Within DD-r2SCAN, the complex formed by hydrogen at an interstitial site and a silicon-on-nitrogen antisite defect in beta-N4Si3 (P63/m) (on the N site with 3 Si neighbours at a mean 1.74 Å, net spin 1 μB at charge -1 and 0 μB at charge -2, in a metastable form at charge -2) (remark: one charge is never the lowest (negative U); the pair isn't bound at some charges) is found to have a transition level above valence band (-1/-2) of 5.16 eV and a transition level below conduction band (-1/-2) of 1.79 eV.

A Zn atom (bonded to 4 O at 1.94 to 2.08 Å) in a-In–Ga–Zn–O with cation ratio In:Ga:Zn = 1:3:6 (defect-free, quenched sample 7) was studied in HSE06 on r2SCAN geometries (remark: such values missed their lab check; a learned potential made the glass), where its quadrupole coupling C_Q of ⁶⁷Zn equals 19.0 MHz.

A free-standing 0.47 nm thick (110) film of TaN (Fm-3m) (3 atomic layers) was studied in PBEsol on rescaled r2SCAN geometries (remark: functionals differ widely on its moments), where its density of states at the Fermi level equals 0.583 states/(eV atom).

Within RPBE, interstitial argon diffusion in Co (Fm-3m) (ferromagnetic, at the highest saddle for diffusion in three dimensions, Ar next to 6 Co, host Co displaced off the lattice sites) is found to have a vibrational energy ħω of Ar in the fixed host (lower of two modes across the path) of 34 meV and a vibrational energy ħω of Ar in the fixed host (higher of two modes across the path) of 41 meV.

The complex formed by titanium on the zirconium site and gallium on the zirconium site in monoclinic O2Zr (charge 0, spin 1/2, about C1 symmetry, nucleus: Zr with 7 O at 2.05 to 2.23 Å, 2.15 Å from the atom with the most spin) was studied in r2SCAN on HSE06 geometries (remark: hardly checked against measurements for such a metal; a lower, rearranged state exists; the isotropic part is numerically unsure by about 3 MHz; the isotropic part lacks core polarization; in a test radical the isotropic part was over 25% off the all-electron value), where its isotropic ⁹¹Zr hyperfine coupling a equals 11.1 MHz.

Within r2SCAN molecular dynamics, one impact of a neutral 25 eV Ar atom on partially F-substituted H–Si(111), one H per top Si atom before 5.2 H→F exchanges per nm² (incident along the normal, on a line that passes 1.28 Å from F 1.6 Å above the top and 1.25 Å from Si 0.1 Å below the top, slab at 0 K, depths below the host's highest atom, negative above it) (remark: one trajectory, not a mean) is found to have a gain in potential energy (at 1.2 fs) of -0.01 eV, a gain in potential energy (at 7.1 fs) of 0.09 eV, a gain in potential energy (at 13 fs) of 1.03 eV, a gain in potential energy (at 19 fs) of 4.00 eV, a gain in potential energy (at 21.5 fs) of 4.59 eV and a gain in potential energy (at 25.5 fs) of 3.51 eV.

Within HSE06-D3(BJ)//r2SCAN+rVV10, the ligand transfer F* + AlH(CH3)2 → H* + AlF(CH3)2, which hands H to a top In atom (originally bonded to 3 O and 3 F) on fluorinated bixbyite In2O3(111), with 3.4 F per nm² (1.78 nm² cell) (remark: not checked against measurements; the reagent may bind far more strongly at the surface's O) is found to have an adsorption energy before reaction (negative if bound) of -2.57 eV.

the fifth transition state in the aqueous cleavage of the Ge-O bond of GeF3-OSiH3 (a cluster model of SiGe's oxide) by acid hydrolysis with H3O⁺ (3 further explicit waters, etchant at 1 mol/L, associative path; at this point: Ge-O breaks) was studied in ωB97M-V/SMD//B3LYP-D4, where its Ge-O Wiberg bond order (bond to the leaving group) equals 0.07, its intrinsic atomic orbital charge on the central Ge equals 1.90 e and its intrinsic atomic orbital charge on the leaving O equals -0.88 e.

Within r²SCAN, Ge-doped BAs (F-43m, 3.12% of As sites substituted, 1.1×10²¹ cm⁻³) (periodic array of neutral dopants, at the undoped r2SCAN lattice, no spin-orbit coupling) (remark: the same calculation in HSE06 missed its lab check) is found to have a computed change in the band gap on doping (between the host-like band edges) of -0.067 eV.

Within r2SCAN ΔSCF, F on O's site next to a vacancy of O in ZrSiO4 (I41/amd) (charge +1, atom: F with 1 Si at 1.78 Å and 2 Zr at 2.28 to 2.48 Å, part of the defect) (remark: such values missed their lab check, which had only other elements) is found to have a core-level F 1s binding-energy shift (relative to F on O's site at charge +1) of -1.11 eV, an initial-state part of the F 1s shift (relative to F on O's site at charge +1) of -0.70 eV and a final-state (screening) part of the F 1s shift (relative to F on O's site at charge +1) of -0.41 eV.

An O vacancy (charge 0; 0.1 Å into the amorphous Hf0.5Zr0.5O2 from the SiO2/Hf0.5Zr0.5O2 interface nearest the channel's lower face; nearest its centre are Si at 1.3 Å, Zr at 2.0 Å and O at 2.4 Å) in a stack of Hf0.5Zr0.5O2/SiO2 (IL)/Si(001) was studied in PBEsol on HSE06 geometries (remark: atoms' shifts narrowly missed their lab check; one small model of the interface), where its initial-state Si 2p binding-energy shift caused by the defect (one atom 3.5 Å from the defect's centre, the lower in value of 2 sorts there) equals -0.13 eV, its initial-state Si 2p binding-energy shift caused by the defect (one atom 3.5 Å from the defect's centre, the higher in value of 2 sorts there) equals 0.00 eV, its initial-state O 1s binding-energy shift caused by the defect (one atom 3.6 Å from the defect's centre) equals -0.10 eV, its initial-state O 1s binding-energy shift caused by the defect (one atom 3.7 Å from the defect's centre) equals -0.09 eV and its initial-state Si 2p binding-energy shift caused by the defect (one atom 3.8 Å from the defect's centre) equals -0.16 eV.

The complex formed by hydrogen at an interstitial site and scandium on the hafnium site in ordered Hf0.5Zr0.5O2 (Pc) (polar orthorhombic phase, Hf and Zr in alternate (001) planes, charge +1, spin 1/2, about C1 symmetry, nucleus: O with 1 Hf at 2.03 Å, 1 Sc at 2.11 Å and 1 Zr at 2.16 Å, 2.65 Å from the atom with the most spin) was studied in HSE, where its principal ¹⁷O hyperfine value (smallest in size) equals 0.30 MHz, its principal ¹⁷O hyperfine value (middle in size) equals 0.54 MHz, its principal ¹⁷O hyperfine value (largest in size) equals -27.7 MHz and its core-polarization part of the isotropic ¹⁷O hyperfine coupling equals 7.79 MHz.

the protolytic elimination of CH4 from WH2(CH3)4 + H2 to form WH3(CH3)3 in the gas phase was studied in CCSD(T)//ωB97X-D3(BJ) (remark: the same calculation in ωB97M-V missed its lab check on activation energies; its basis overbinds saddles with such heavy atoms, so the barrier is probably too low), where its activation enthalpy at 298 K (from separated reactants, singlet path) equals 46.1 kJ/mol.

Within r2SCAN molecular dynamics, the recoil ejection of OSiF3 from the surface of α-cristobalite SiO2(101) with 4.9 F per nm², then modified (O replaced by 2 F: 3.7 per nm²) (kick along the outward normal to the group OSiF3 as a whole, which has 1 O-Si bond to the surface and whose O lies 2.54 Å below the highest atom, 1.63 nm² cell at 0 K) (remark: not checked against measurements) is found to have an outward kinetic energy left to the OSiF3 once it has escaped (estimated after a recoil of 13.1 eV) of 0.44 eV, an outward kinetic energy left to the OSiF3 once it has escaped (estimated after a recoil of 13.81 eV) of 1.98 eV and an outward kinetic energy left to the OSiF3 once it has escaped (estimated after a recoil of 14.57 eV) of 2.89 eV.

Within r2SCAN+rVV10//rev-vdW-DF2, the reaction CH3OH* → CH3O* + H* on Rh(111) precovered with 1.3 acac per nm² (1.57 nm² cell, acac: acetylacetonate) (remark: the same calculation in rev-vdW-DF2 missed its lab check on clean surfaces' barriers; any barrier to entering the layer is left out; the slab's lower magnetic state isn't used) is found to have an energy of the transition state relative to the gas-phase reactant of -0.03 eV.

Within transition-state theory with Eckart tunneling on ωB97M-V//ωB97X-D3(BJ), the gas-phase abstraction SiCl4 + GeH3 → SiCl3 + GeH3Cl is found to have a log10 of the reaction probability per collision (100 °C, high-pressure limit) of -15.6, a log10 of the reaction probability per collision (200 °C, high-pressure limit) of -12.9, a log10 of the reaction probability per collision (300 °C, high-pressure limit) of -11.2 and a log10 of the reaction probability per collision (400 °C, high-pressure limit) of -10.0.

An In atom (bonded to 5 O; 3.74 Å from the defect) at interstitial H (charge -1; as H on metal; nearest metals Zn at 1.6 Å, In at 1.9 Å, In at 2.8 Å, Ga at 3.1 Å and In at 3.4 Å) in a-In–Ga–Zn–O with cation ratio In:Ga:Zn = 3:2:1 was studied in LAK on r2SCAN geometries (remark: such values missed their lab check, which had only other elements; a learned potential made the glass; usually not the lowest form at this charge; includes a lasting rearrangement of the glass; the sign means little, as η is near 1), where its quadrupole coupling C_Q of ¹¹⁵In equals -137 MHz.

Within RPBE at r2SCAN's lattice, the complex formed by silicon on the aluminum site and beryllium on the aluminum site in wurtzite AlN (P63mc) (charge 0, C1 symmetry, local vibrational mode: the highest of 2, mostly of atoms other than the defect's Si and Be, in a phonon gap) (remark: its lab check passed, but had no case like this) is found to have a harmonic wavenumber of 593 cm-1.

A Sb atom (in H2Sb; bonded to 2 H, and to 3 Cu of the surface) of reacted SbH3 (split into H2Sb (on Cu) and H (on Cu)) on bare Cu(111) (coverage 1.14 per nm²) was studied in RPBE ΔSCF on r2SCAN+rVV10 geometries (remark: its lab check passed, but had no case like this; its calibration, in a metal, may not carry over; other products may be lower), where its core-level Sb 3d5/2 binding energy (from the Fermi level, calibrated to one measured line) equals 528.16 eV.

a single Co adatom on Mo(110) with Cu in a quarter of its top layer was studied in r2SCAN+rVV10 (remark: not checked against measurements; functionals disagree on its spin; the added element's arrangement is assumed), where its hopping diffusion barrier in the easiest direction equals 0.555 eV.

Within r2SCAN on HSE06 geometries, a gold substitutional in diamond-cubic Ge (at the measured lattice, charge -2, spin 1/2, about Cs symmetry, nucleus: Ge with 4 Ge at 2.45 to 2.46 Å, 6.03 Å from the atom with the most spin, mean of 2 alike) (remark: sensitive to the k-mesh) is found to have a net spin on the atom (in its Voronoi cell) of 0.036 electrons.

Within optB86b-vdW on r2SCAN geometries, interstitial Rh in Ti5Si3 (P63/mcm) (remark: not checked against measurements) is found to have a solution energy (against bulk Rh) of 0.24 eV.

Bismuth on the scandium site in ordered Sc0.125Al0.875N (Cm) (an ordered alloy) was studied in r2SCAN with HSE06 band edges, where its highest stable charge equals 2 e.

B2H6 adsorbed on GaN(0001), with OH on three in four of the top Ga atoms and H2O on the rest (coverage 0.95 per nm², intact) was studied in r2SCAN+rVV10 (remark: the slab has an unscreened polarization field; the surface is metastable, as it has a lower form; at best metastable, as a reacted form is lower in r2SCAN+rVV10), where its net Bader charge on the adsorbate equals 0.00 e and its vacuum level shift on adsorption equals 0.02 eV.

Within HSE06 on r2SCAN+rVV10 geometries, HfO2:Y (Pca2₁, 6.25% cation-site substitution, 1.56% of O sites vacant for charge balance) ((001) film at 0% biaxial strain, one quasi-random Hf30Y2O63 cell, uniform polarization reversal with oxygen crossing the cation planes, through Pbcm) is found to have a computed band gap (at the transition state) of 4.9 eV.

A Si atom (in C3H9Si; bonded to 3 C, and to N of the surface) of the adsorbed product of the step SiMe3(NHSiMe3) → SiMe3* + NHSiMe3* on bare TiN(100) (coverage 0.86 per nm²) was studied in r2SCAN on r2SCAN+rVV10 geometries (remark: the program warned about the relaxation's electronic state; the product may have lower forms; the hole is probably overscreened in this small cell), where its Bader charge of Si (with the core hole, counting its charge) equals 2.08 e and its adsorbate's gain of Bader electrons with the core hole (which overstates the charge transfer) equals 0.69.

A surface Ni atom (bonded to 9 Ni, and to Co of the adsorbate; 0.1 Å below the adsorbate-free surface's top heavy atom) beside the adsorbed product of the step CoCp(CO)2 → Co(C5H5)(CO)* + CO* on uncovered (111) face of nickel (coverage 1.20 per nm²) was studied in r2SCAN on r2SCAN+rVV10 geometries (remark: the product may have lower forms), where its Bader charge of Ni (ground state) equals -0.09 e, its Bader charge of Ni (with the core hole, counting its charge) equals 0.07 e, its local spin moment of Ni (ground state) equals 0.73 μB and its local spin moment of Ni (with the core hole) equals -0.01 μB.

Within transition-state theory with Eckart tunneling on CCSD(T)//ωB97X-D3(BJ), the gas-phase addition OsO4 + GeH4 → OsO2(GeH3O)(OH) (remark: not checked against measurements; may be far slower at low pressure; its basis overbinds saddles with such heavy atoms, so the barrier is probably too low) is found to have a log10 of the rate constant in cm³ molecule⁻¹ s⁻¹ (100 °C, high-pressure limit) of -21.7, a log10 of the rate constant in cm³ molecule⁻¹ s⁻¹ (200 °C, high-pressure limit) of -19.7, a log10 of the rate constant in cm³ molecule⁻¹ s⁻¹ (300 °C, high-pressure limit) of -18.4 and a log10 of the rate constant in cm³ molecule⁻¹ s⁻¹ (400 °C, high-pressure limit) of -17.4.

[WO(C2HO4)(C2O4)2(H2O)]⁻(aq) (pentagonal bipyramidal, singlet, ligand bound by 5 carboxyl O, protonated at carboxyl O; ligand, in any protonation state: oxalate) was studied in ωB97M-V/SMD//B3LYP-D4 with no outer waters, where its lowest Wiberg bond order from W to the ligand's carboxyl O equals 0.37, its highest Wiberg bond order from W to the ligand's carboxyl O equals 0.59, its Wiberg bond order from W to oxo equals 1.93 and its Wiberg bond order from W to water equals 0.41.

Within rev-vdW-DF2, an ordered monolayer of the sulfonic acid C18H38O3S (R-SO3H → RSO3* + ½ H2, R = octadecyl) on clean Pt(111) single-crystal surface (5 molecules per nm², 1 per cell) (remark: not checked against measurements; includes a rearrangement of the surface) is found to have a reaction energy per molecule (from the uncoated surface and the gas, negative if favourable) of -1.78 eV and a reaction energy per area (from the uncoated surface and the gas, negative if favourable) of -8.9 eV/nm².

Within r²SCAN, an added Cu atom in a-HfAl2O5 (charge +1, mean over cells) (remark: a learned potential made the glass) is found to have a Bader charge of Cu (at the start of migration) of 0.67 e, a net spin moment (at the start of migration) of 0.0 μB, a distance from Cu to its nearest atom (at the start of migration) of 1.91 Å and a strain energy of the glass (at the start of migration) of 0.43 eV.

gaseous Nb(O)Me2 (name: dimethyloxoniobium) was studied in binary-encounter-Bethe (BEB) theory on G0W0 levels//ωB97X-D3(BJ) (remark: not checked against measurements), where its total electron-impact ionization cross section at 8 eV equals 0.0332 Å², its total electron-impact ionization cross section at 10 eV equals 0.275 Å², its total electron-impact ionization cross section at 12 eV equals 0.926 Å², its total electron-impact ionization cross section at 15 eV equals 2.62 Å², its total electron-impact ionization cross section at 20 eV equals 5.80 Å² and its total electron-impact ionization cross section at 30 eV equals 9.92 Å².